Crystal  Space group  Functional  Calculated minimum direct band gap [eV]  D_calc [g/cc]  E_hull (compound itself excluded from the hull) [meV per atom]
BiCuCs₂  Cmcm  HSEsol  1.43  5.49  33